When MnGeBr4 [C2/m] is calculated with r2SCAN+rVV10, the calculated density is 4.42 g cm⁻³, the energy above the lowest-energy combination of other phases is 10 meV/atom and the cohesive energy of the solid is 3.11 eV atom⁻¹.
When Al3CuEr3Ge2 [P-62m] is calculated with r2SCAN, the calculated density is 7.69 g cm⁻³, the energy above the lowest-energy combination of other phases is -38 meV/atom and the total DOS at the Fermi energy is 0.36 per eV per atom.
We ran r2SCAN+rVV10 on Mo6CsTe7 [R-3] and found that its calculated density is 6.80 g cm⁻³, its energy above the lowest-energy combination of other phases is 1 meV/atom, its cohesive energy of the solid is 4.33 eV atom⁻¹ and its total DOS at the Fermi energy is 0.31 per eV per atom.
We ran r2SCAN on Sc2Ge3O9 [P6_3/mcm] and found that its calculated density is 4.13 g cm⁻³, its energy above the lowest-energy combination of other phases is 175 meV/atom and its cohesive energy of the solid is 5.63 eV atom⁻¹.
We ran r2SCAN on LiCs2PSe4 [Fddd] and found that its calculated density is 3.74 g cm⁻³, its energy above the lowest-energy combination of other phases is 5 meV/atom and its cohesive energy of the solid is 3.09 eV atom⁻¹.
We ran r2SCAN+rVV10 on Sc3TaN4 [Cmmm] and found that its calculated density is 7.05 g cm⁻³, its energy above the lowest-energy combination of other phases is 35 meV/atom, its cohesive energy of the solid is 7.10 eV atom⁻¹ and its total DOS at the Fermi energy is 0.21 per eV per atom.
We ran r2SCAN+rVV10 on AlGeTe [R-3m] and found that its calculated density is 4.47 g cm⁻³, its energy above the lowest-energy combination of other phases is -36 meV/atom and its cohesive energy of the solid is 3.77 eV atom⁻¹.
We ran r2SCAN on Co3Mn4 [I4/mmm] and found that its calculated density is 7.90 g cm⁻³, its energy above the lowest-energy combination of other phases is 51 meV/atom, its cohesive energy of the solid is 4.02 eV atom⁻¹ and its total DOS at the Fermi energy is 0.50 per eV per atom.
When Ti2V2C3 [C2/m] is calculated with r2SCAN+rVV10, the calculated density is 5.17 g cm⁻³, the energy above the lowest-energy combination of other phases is -7 meV/atom, the cohesive energy of the solid is 6.95 eV atom⁻¹ and the total DOS at the Fermi energy is 0.38 per eV per atom.
We ran r2SCAN on Au5Ag [Cm] and found that its calculated density is 17.25 g cm⁻³, its energy above the lowest-energy combination of other phases is 15 meV/atom, its cohesive energy of the solid is 3.36 eV atom⁻¹ and its total DOS at the Fermi energy is 0.28 per eV per atom.
When Pt32N [P-43m] (no spin) is calculated with r2SCAN, the calculated density is 20.76 g cm⁻³, the cohesive energy of the solid is 5.60 eV atom⁻¹ and the total DOS at the Fermi energy is 1.546 per eV per atom.
We ran r2SCAN+U on V3NaO7 [C2] and found that its calculated density is 3.44 g cm⁻³ and its energy above the lowest-energy combination of other phases is 9 meV/atom.
We ran r2SCAN on Ca3V2O8 (calcium orthovanadate) [C2/c] and found that its calculated density is 3.54 g cm⁻³, its energy above the lowest-energy combination of other phases is -17 meV/atom and its cohesive energy of the solid is 6.04 eV atom⁻¹. When Ca3V2O8 (II, trigonal, R3c) is measured, the density is 3.177 g/cm³ (X-ray).
We ran r2SCAN+rVV10 on GaZn2CuTe4 [I-4] and found that its calculated density is 5.85 g cm⁻³, its energy above the lowest-energy combination of other phases is 6 meV/atom and its cohesive energy of the solid is 2.99 eV atom⁻¹.
We ran r2SCAN on YCl [R-3m] and found that its calculated density is 3.58 g cm⁻³, its energy above the lowest-energy combination of other phases is 36 meV/atom, its cohesive energy of the solid is 4.48 eV atom⁻¹ and its total DOS at the Fermi energy is 0.58 per eV per atom.
When Al3CoY3 [C2/m] is calculated with r2SCAN, the calculated density is 4.34 g cm⁻³, the energy above the lowest-energy combination of other phases is 37 meV/atom, the cohesive energy of the solid is 4.38 eV atom⁻¹ and the total DOS at the Fermi energy is 0.65 per eV per atom.